formula  symmetry  functional  result
LiTaSe2  P-6m2  GGA-PBEsol  lowest optical phonon at the zone centre (negative if imaginary) 155.5 cm⁻¹; mean electronic relative permittivity 12.11; long-wavelength refractive index (mean over directions) 3.481
SiSn  Cm  r²SCAN  density of states within about 0.2 eV of the Fermi level 0.030 states/eV per atom